Calculated properties

Task: estimate the DFT-r2SCAN result for U₂SbN₂ in P3̄m1.
Answer: calculated E_g 0.00 eV

Task: estimate the DFT-r2SCAN result for B4AsP3 in P-43m.
Answer: CBM effective mass 0.31 m_0

Task: estimate the PET-MAD-S 1.6 (machine-learned potential) result for Ti₂ZnAl₃ in Cmmm (remark: without LO-TO splitting).
Answer: top zone-centre optical mode 342 cm⁻¹

Q: What does DFT-r2SCAN give for Hf(Co) in Co₃Si in P6₃/mmc (1 in every 18 substituted)?
A: The cell length a is 4.989 Å, the c is 3.967 Å, the mean dopant-site bond length (CN = 12) is 2.562 Å and the relative change in volume per atom is 4.856 %.

Task: estimate the HISS result for the K₂LiGaAs₂(110) surface in Cmce (14.4 Å slab).
Answer: E_vac − E_CBM 2.03 eV

Q: What does vdW-DF give for a neutral W vacancy in Nb6WZn in I4/mmm (32-atom cell)?
A: The density of states N(E) averaged over approximately E_F ± 0.4 eV is 1.046 states/eV per atom.

Task: estimate the DFT-r2SCAN result for Pb(Mg) (6-fold site) in SrMg₅ in P6/mmm (doped with 3.33% lead).
Answer: density of states N(E) averaged over approximately E_F ± 0.4 eV 0.515 states/eV per atom

Task: estimate the AM05 result for the (110) surface of Cs2RuCl6 in Fm-3m (3.6 Å film) (remark: doubtful: it includes the strain energy of another functional's geometry).
Answer: surface formation energy 0.15 J/m^2